First-principles data

CrB-type ZrAl (space group Cmcm), (021)-oriented surface, Al termination above Zr / DFT-r2SCAN / surface energy: 1.94 J/m²
LaLuO3 (space group Pnma), (100) surface, ending in 2 O over LaO / DFT-r2SCAN / filled surface states above valence top: 0.12 eV / empty surface states below conduction bottom: 0.95 eV / tensile surface stress averaged over directions: 0.8 N/m
barium arsenate (space group R-3m), As vacancy defect / r2SCAN with HSE06 band edges / unpaired electrons (charge -5): 0.00
α-silicon nitride (space group P31c), Ga replacing Si, 6c site (0.09, 0.83, 0.29) / DFT-HSE06 (remark: further charges may be stable) / emission width at 300 K (electron capture at charge 0): 0.65 eV
orthorhombic lanthanum gallate / r2SCAN with HSE06 band edges / p type limit above valence band: 1.09 eV / n type limit below conduction band: 1.11 eV
SrMgSi (space group Pnma), Mg/Sr site exchange, charge: 0 / DFT-r2SCAN / energy to exchange two nearby atoms: 1.69 eV
NiNb3S6 (space group P6322), neutral Ni vacancy defect, μ_Ni at the Ni-rich limit / DFT-r2SCAN / unrelaxed formation energy: 1.03 eV / change of net moment: 1.7 μB
LaAgTeS (space group R-3m), (10-14)-oriented surface, AgS termination above LaTe, from the bulk band edges / DFT-HSE06 / electron affinity: 2.88 eV
Cu3POSe3 (space group Cm), F on Se's site, site 2a at 1.0 0 0.36, in the growth that favours it most / r2SCAN with HSE06 band edges / formation energy with Fermi level in mid gap: 1.38 eV
monoclinic yttria, interstitial Y / r2SCAN with HSE06 band edges / unpaired electrons (charge +3): 0.00 / unpaired electrons (charge +2): 1 / unpaired electrons (charge +1): 2
EuCuP (space group P63/mmc), (10-11) surface, ending in Cu over P / DFT-r2SCAN / work function: 3.67 eV
Ag2BeGeS4 (space group I-4) / DFT-r2SCAN / volume: 19.8 Å³ per atom
Tm2Mn3Si5 (space group P4/mnc), (101)-oriented surface, Tm2Si2 termination above 2 Si / DFT-r2SCAN (remark: 4f moments left out) / moment within spheres of topmost atoms (Mn): 2.88 μB
K2GeSe3 (space group P-1), Al on Ge's site / DFT-HSE06 (remark: further charges may be stable) / transition level above valence band (+1/0): 0.64 eV / transition level below conduction band (+1/0): 2.02 eV / transition level above valence band (0/-1): 0.69 eV / transition level below conduction band (0/-1): 1.97 eV
HgCdS2 (space group R3m), (11-20)-oriented surface, HgCdS2 termination above HgCdS2 / r2SCAN+rVV10 / outer atoms move out from slab middle (Cd): -0.52 Å / outer atoms move out from slab middle (Hg): -0.51 Å
bismuth selenite (space group P21/c), F replacing O, Wyckoff position 4e at (0.06, 0.05, 0.43) / r2SCAN with HSE06 band edges / emission width at 300 K (hole capture at charge 0): 0.73 eV
In5.333Sc0.667WO12 (space group R-3), substitutionally disordered alloy / DFT-r2SCAN / formation energy: -2.12 eV per atom
Ge, Hf migration by the interstitial mechanism, diamond-cubic, charge +2, unpaired electrons: 2 / RPA+ on HSE06's orbitals (remark: The program warned of gap_may_close) / migration barrier (in all three dimensions): 1.65 eV
HfO2 (space group Pca21), Si on Hf's site next to Ti on Hf's site / DFT-HSE06 / net spin moment (charge +1): 1 μB / net spin moment (charge 0): 0 μB / net spin moment (charge -1): 1 μB
LuMoO4 (space group C2/c), (11-1)-oriented surface, a half layer of O termination above Mo / r2SCAN+U / calculated gap at face: 1.04 eV
Na5MnO4 (space group Pmn21), (010)-oriented surface, 2 Na termination above Na, from the bulk band edges / DFT-HSE06 / ionization energy: 3.30 eV
C10H18O4Sn2 (space group P-1), (01-1)-oriented surface, H termination above 2 H (out of 3 H), C, a half layer of H, Sn, HC, H (out of 3 H), C, H, 2 H and H / r2SCAN+rVV10 / filled surface states above valence top: 0.40 eV / empty surface states below conduction bottom: 0.46 eV / tensile surface stress averaged over directions: 0.2 N/m
AgCuAl2Te4 (space group I-4), F replacing Te / r2SCAN+rVV10 with HSE06 band edges / unpaired electrons (charge +1): 0.00 / unpaired electrons (charge -1): 0.00 / unpaired electrons (charge -2): 1
K2NaTlO3 (space group P21/c), (001) surface, ending in 2 O over NaTl, from the bulk band edges / DFT-r2SCAN / electron affinity: 3.03 eV
α-aluminum oxide, O vacancy defect complexed with a H interstitial / PBE0 / metastable transition level above valence band (-1/-2): 8.19 eV / metastable transition level above valence band (-2/-3): 8.19 eV
alpha-strontium phosphate, (10-11)-oriented surface, a half layer of Sr termination above Sr and O, from the bulk band edges / DFT-HSE06 / electron affinity: -1.88 eV
Cu2SnTe3 (space group Imm2), (101)-oriented surface, 2 Cu termination above Sn / r2SCAN+rVV10 / work function: 4.44 eV
CuTa2(P2O7)3 (space group P21/c), neutral P vacancy defect, Wyckoff 4e, x = 0.19, y = 0.6, z = 0.34, phosphorus-rich growth conditions / DFT-r2SCAN / formation energy: 10.28 eV
monoclinic ZrO2 (space group P21/c), F on O's site next to a vacancy of Zr / DFT-HSE06 (remark: F_O–v_Zr can rearrange into a lower defect; v_Zr can rearrange into a lower defect) / binding energy (positive if they attract) (F_O(+1) + v_Zr(-4) → F_O–v_Zr(-3)): 1.60 eV
WMoSe4 (space group P-3m1), Mo vacancy defect, growth conditions most conducive to defect formation / r2SCAN+rVV10 with HSE06 band edges (remark: further charges may be stable) / formation energy with Fermi level in mid gap: 3.31 eV
BaCuSeF (space group P4/nmm), Cu on Ba's site, in the growth that favours it most / r2SCAN with HSE06 band edges / formation energy with Fermi level in mid gap: 1.57 eV
Nb3SBr7 (space group P3m1), S vacancy defect, growth conditions most conducive to defect formation / r2SCAN+rVV10 with HSE06 band edges / formation energy with Fermi level at valence band top (charge +2): 2.29 eV / formation energy with Fermi level at valence band top (charge +1): 1.46 eV / formation energy with Fermi level at valence band top (charge 0): 1.95 eV / formation energy with Fermi level at valence band top (charge -1): 3.65 eV